When Hf2STe3 [C2/m] is calculated with r2SCAN+D3(BJ), the N(E) within ~0.4 eV of E_F is 0.176 states/eV per atom. We ran optB86b-vdW on the (001) surface of SnS [P4/nmm] (5.7 Å film) and found that its IP is 4.5 eV. In experiments on SnS (Pnma), the ionisation energy is 4.71 eV (single crystal, 300 K, XPS). When a N(S) center in a sheet of NiSeS (12.5% N-doped) is calculated with OFR2 (remark: doubtful), the vacuum work function is 5.0 eV. We ran LDA on SnRbCsBr6 [F-43m] (remark: doubtful) and found that its directionally averaged hole effective mass (harmonic mean) is 0.954 m_0. When Li3K2Br5 [C2/m] is calculated with HISS, the calculated E_g (direct) is 6.200 eV. We ran r2SCAN on the (10-10) surface of CoPt2 [P-62m] (18.9 Å film) and found that its N(E) within ~0.2 eV of E_F is 0.763 states/eV per atom, its spin polarization near the Fermi level is -63.01 % and its max. atomic spin moment m_s is 2.310 μ_B. We ran MACE-MPA-0 (machine-learned potential) on Zn2MgP2 [P-3m1] and found that its incompressibility is 77 GPa. We ran PBEsol on a (1 1 0) slab of half-Heusler NiScSb (d_slab = 8.5 Å) and found that its electron affinity is 3.8 eV. When a (0 1 0) slab of Cu5CoTi6 [Cmm2] (d_slab = 19.4 Å) is calculated with r2SCAN, the γ_surf is 1.8 J/m^2. We ran PBEsol on In3AlScYTe6 [C2] and found that its N(E) within ~0.4 eV of E_F is 0.262 states/eV per atom and its mixing enthalpy with respect to C2/m YSc2In3Te6 and C2/m YAl2In3Te6 is 7.439 meV atom⁻¹. When a (1 1 0) slab of Ru2MoNb3 [P4/mmm] (d_slab = 9.0 Å) is calculated with PBEsol (remark: doubtful), the N(E) within ~0.2 eV of E_F is 0.850 states/eV per atom. We ran HSE06 on CuPdBaSb2 [P4/nmm] and found that its N(E) within ~0.4 eV of E_F is 0.330 states/eV per atom. We ran PBEsol on BaPdNiGa [R3m] and found that its N(E) within ~0.4 eV of E_F is 0.543 states/eV per atom. When a thin film exposing the (110) face of MoWTa4 (≈9 Å thick, W → Ti substitution at the outermost W sites) is calculated with HSE06, the vacuum work function is 4.9 eV. We ran PBEsol on Nb3MoN4 [P-6m2] and found that its N(E) within ~0.4 eV of E_F is 0.340 states/eV per atom. When BaSrTi2O6 (BST50) [R3m] is calculated with r2SCAN, the C11 is 283.4 GPa, the C12 is 85.57 GPa, the C13 is 46.80 GPa, the C33 is 255.2 GPa, the C44 is 43.07 GPa and the mixing enthalpy with respect to R3m BaTiO3 and R3m SrTiO3 is 9.346 meV atom⁻¹. We ran PET-MAD-S 1.6 (machine-learned potential) on a (11-20) slab of Hf2CSb [R-3m] (d_slab = 6.8 Å) and found that its γ_surf is 2.0 J/m^2. We ran PBEsol on a V(S)^{0} center (site 2 of 5) in Zn3Cd2S5 [Cm] (30-site supercell) and found that its calculated maximum gap around the Fermi energy is 1.792 eV and its calculated gap between the highest occupied and lowest unoccupied levels is 1.792 eV. When a neutral Ag vacancy in TiAg2Al9 [P4/mmm] (48-atom cell) is calculated with AM05, the N(E) within ~0.4 eV of E_F is 0.414 states/eV per atom. When Pd3MnS4 [P42/m] is calculated with PBEsol, the mean atomic volume is 17 Å³ per atom. When a (1 0 0) slab of Cd5STe4 [Imm2] (d_slab = 6.7 Å) is calculated with r2SCAN, the IP is 5.6 eV. We ran r2SCAN+SOC on SnAg4Pd [C2/m] and found that its N(E) within ~0.2 eV of E_F is 0.300 states/eV per atom. We ran OFR2 on a V(Nb)^{0} center in Al2Nb2Ti3 [R-3m] (28-atom supercell, elemental reference states) (remark: doubtful: it includes the strain energy of another functional's geometry) and found that its E_f is 2.3 eV. When a sheet of H4Al2Si2O9 [P1] (2 layers) is calculated with PBEsol+D3(BJ) (remark: doubtful), the electron affinity is 6.3 eV.